How well do first-principles methods describe monoclinic LaPt2Ge2 (P21/c)?

Band gap. Calculations give 0.00 eV with r2SCAN. In the lab it is 0 eV (a metal, no gap).